amorphous In-Ga-Zn-O (In:Ga:Zn = 10:1:1), In atom (bonded to 6 O at 2.15 to 2.22 Å), quenched sample no. 1, free of defects
functional: r²SCAN with semicore states
remark: such values missed their lab check, which had only other elements; a learned potential made the glass
C_Q(¹¹⁵In): -38 MHz

Pbcn HfO2, lattice-matched to the polar phase's (001) plane under +2% biaxial strain, in its own preferred orientation by energy
functional: r²SCAN+rVV10
crystal volume per cation-sublattice site: 37.72 Å^3
σ_in-plane, mean (+ tensile, − compressive): 11.8 GPa

Mo (molybdenum) in Im-3m, No. 229, aluminum atoms randomly occupying molybdenum lattice sites, defect-to-lattice-site ratio 12.0:100, frozen ions, orientationally averaged
functional: PBEsol + Kubo-Greenwood
remark: not checked against measurements
residual resistivity ρ_0: 78.1 uOhm cm
specific residual resistivity of the defects ρ_0/c: 6.5 μΩ cm per % of sites

otherwise clean 1 ML Ge/Si(001)-(2×1), reaction C2H5* → H* + C2H4(g) (β-hydride elimination; the group's β H atom goes to a surface Ge atom that is two bonds from its site) at the two atoms of one dimer (Ge-C2H5 and Ge-H), surface cell area 2.36 nm²
functional: r²SCAN+rVV10
remark: a state with two lone dangling bonds may have a lower, spin-polarized form; its electronic state is in doubt
H–Ge distance for the bond formed in the reaction, in the product: 1.54 Å

the gas-phase dissociative ionization e⁻ + ZnCl2(C2H4) → ZnCl(C2H4)⁺ + Cl + 2 e⁻
functional: ωB97M-V//ωB97X-D3(BJ)
remark: not checked against measurements
reaction threshold energy from thermochemistry at 0 K: 11.04 eV

Al3Ti (titanium trialuminide) in I4/mmm, No. 139, Ti_{Al}, D0_22 structure, Wyckoff multiplicity 4, site symmetry -4m2
functional: RPBE + dilute-defect thermodynamics
remark: not checked against measurements
effective formation energy at 300 °C in the stoichiometric crystal: 1.65 eV
apparent defect formation energy at 300 °C, 0.2 at.% excess Al: 2.87 eV
apparent defect formation energy at 300 °C, 0.2 at.% excess Ti: 0.42 eV

gas-phase dissociative electron attachment e⁻ + InMe(SMe) → InMe⁻ + SMe
functional: r²SCAN-D4//ωB97X-D3(BJ)
remark: not checked against measurements
reaction threshold energy from thermochemistry at 0 K: 1.39 eV

CCHCHCHC* → CHCHCHC* + C* on Ru(0001)
functional: r²SCAN+rVV10//rev-vdW-DF2
remark: not checked against measurements
ΔE of reaction with adsorbates at infinite separation: 0.22 eV

decomposition of HCHO* into CH2* and O* over the Mo/Si-terminated (110) facet of MoSi2 in its tetragonal phase
functional: harmonic transition-state theory on RPBE//rev-vdW-DF2
log10 of the forward rate coefficient in s⁻¹ at 200 °C: 5.7
log10 of the forward rate coefficient in s⁻¹ at 300 °C: 7.1
log10 of the forward rate coefficient in s⁻¹ at 400 °C: 8.1
300 °C reverse rate constant per site at unit coverages, log10(k/s⁻¹): -1.3
log10 of the reactive sticking probability at 300 °C: -1.7

an N vacancy with added F near the interface of SiO2 on the polar faces of GaN, 1.3 Å into the GaN from interface 1, the Ga face, (0001), of GaN against SiO2
functional: r2SCAN meta-GGA
remark: one site in one model; the defect moves or rebonds away from this site; includes a wider rearrangement of the stack; not checked against measurements
binding energy (positive if bound) relative to interstitial F 4.9 Å into the GaN (Fermi level at the CBM of GaN): 2.65 eV

bare Co(0001), reaction Ru(tmm)(CO)3 → C7H5O3Ru* + H* (by C-H scission; Ru(tmm)(CO)3 = tricarbonyl(trimethylenemethane)ruthenium) at a full inhibitor layer of aniline (bound by aniline → C6H6N* + ½ H2; 2.0 per nm²), less one molecule per cell,, 1.47 nm² cell
functional: rev-vdW-DF2//r²SCAN+rVV10
remark: not checked against measurements; other bonds change too; the inhibitors move aside, over an unknown barrier
adsorbed-product state energy with respect to the isolated reactants: -3.32 eV

zinc blende gallium monoarsenide in F-43m, No. 216, Mg_{Ga}, charge -1, atom: As with 3 Ga at 2.42 Å and 1 Mg at 2.54 Å, 2.5 Å from the defect
functional: r2SCAN meta-GGA
QTAIM atomic charge of As in the ground state: -0.93 e
defect-induced change in the Bader charge on arsenic: -0.26 e

TiF adsorbed on Si/Ti-terminated Ti5Si3(0001)
functional: r²SCAN+rVV10//rev-vdW-DF2
remark: the same calculation in rev-vdW-DF2 missed its lab check; run without spin, with rev-vdW-DF2's change with spin added
ΔE_f (vs. Ti(s), HF(g), H2(g)): -2.45 eV

Rh self-diffusion along the Σ11 (113)[1-10] symmetric tilt grain boundary in fcc Rh
functional: RPBE
remark: the same calculation in r2SCAN missed its lab check
E_f(V_Rh): 1.44 eV
formation energy of the Rh self-interstitial atom (SIA): 3.83 eV

amorphous phase of Al2SiO5, reaction Al-O + HF → Al-F + H-O of one molecule with one Al-O bond, one representative scissile bond (1.8 Å), attacked Al centre bound to 4 O, leaving-group O bound to 1 Si and 2 Al at 92° and 138° to the scissile bond
functional: transition-state theory on r²SCAN+rVV10
remark: not checked against measurements; a learned potential made the glass; other bonds change too; may be several orders of magnitude too high; the search is unsure in glasses with a metal; rough, as the saddle's unstable mode wasn't resolved; no tunnelling or back reaction
decadic logarithm of the rate coefficient in s⁻¹ for a molecule in the site neighbouring the bond at 25 °C: 5.4
log10 of the reaction rate per bond in s⁻¹ at 25 °C, in equilibrium with the gas at 1 bar: -13.4

bare TiN(111), ending in Ti
functional: PBEsol on r²SCAN+rVV10 geometries
workfunction: 4.7 eV

bare (0001) surface of α-Al2O3, surface Al atom (bonded to 5 O; 1.5 Å below the adsorbate-free surface's top heavy atom; one of 2 alike) beside the adsorbed product of the step HfCl3* → HfCl2* + Cl* (earlier: HfCl4 dissociates at its bond to Cl), at a coverage of 0.73/nm²
functional: r²SCAN ΔSCF on r²SCAN+rVV10 geometries
remark: its lab check passed, but had no case like this; the product may have lower forms
XPS chemical shift of Al 2p3/2 from the substrate component: 0.19 eV
initial-state contribution to the Al 2p3/2 core-level shift relative to the substrate peak: 0.04 eV
final-state contribution to the Al 2p3/2 core-level shift relative to the substrate peak: 0.15 eV

wurtzite zinc monoxide, Si_{Zn}-Cu_{Zn} complex, in the q = +1 charge state
functional: r2SCAN meta-GGA
remark: such values missed their lab check, which had only other elements
initial-state chemical shift of the zinc 2p binding energy, referenced to the perfect lattice, for the atom with the higher value of 2 distinct kinds lying 4.1 Å from the centre of the defect: 0.20 eV
initial-state Zn 2p core-level binding-energy shift relative to the perfect crystal, averaged over 2 atoms 4.4 Å from the defect center: 0.76 eV
initial-state Zn 2p core-level binding-energy shift relative to the perfect crystal, averaged over 2 atoms 4.5 Å from the defect center: 0.72 eV
initial-state ΔBE(Zn 2p) vs. defect-free crystal (single atom at r = 4.7 Å from defect center): 0.20 eV

adsorbed SiF2I on Co/Si-terminated CoSi(100)
functional: rev-vdW-DF2
remark: this method missed its lab check
formation energy referenced to gas-phase HF, SiH4, HI and H2: -4.98 eV

gaseous AlF3(NHMe2), name: (dimethylamine)trifluoroaluminium
functional: ωB97M-V without VV10//ωB97X-D3(BJ)
remark: not checked against measurements
isotropic static electronic polarizability: 8.20 Å^3

NbP (niobium monophosphide) in I41md, No. 109, free-standing [110] NW (diameter 0.93 nm), 20 atoms per unit cell, composition Nb10P10, T = 300 K, transport along the wire axis, projected onto atomic spheres
functional: r2SCAN meta-GGA
remark: partly reconstructed from the ideal cut; magnetic here, unlike the bulk, perhaps spuriously; functionals differ widely on its moments; another spin state competes; the k-mesh may miscount a channel
relative contribution of under-coordinated atoms to the ballistic conductance: 82.0 %

wet-chemical oxidation of the Ge–Ge bond in the germanium model GeH(GeH3)2-GeH3 with aqueous H2O2 as the oxidant, one-step oxidation, [etchant] = 1 M, 3 extra explicit H2O
functional: ωB97M-V/SMD//B3LYP-D4
remark: this method missed its lab check; B3LYP-D4 and ωB97M-V disagree, so the saddle may be misplaced; probably too high, as this functional overestimates saddles with a long O-O bond; ωB97M-V's barriers for Ge and SiGe are far above those from measured etch rates
Gibbs free energy barrier at 25 °C (largest rise from the reactants or any preceding minimum): 178.8 kJ mol⁻¹
log10 of the pseudo-first-order Eyring rate constant per bond in s⁻¹ at 25 °C and 1 mol/L etchant: -18.5
Eyring log(k_2/M⁻¹ s⁻¹) per bond at 25 °C and infinite dilution: -18.5

cubic zinc telluride, O_{Te}, each chemical potential set to the energy per atom of the pure element
functional: rev-vdW-DF2 with HSE06 band edges
remark: not checked against measurements
ΔH_f (E_F = E_VBM + E_g/2): -0.82 eV
stable charge state q at midgap E_F: 0.00 e

CHC(O)O* + O* -> CC(O)O* + OH* on Ir (211)
functional: optB88-vdW//rev-vdW-DF2
remark: not checked against measurements
ΔE of reaction with adsorbates at infinite separation: -0.14 eV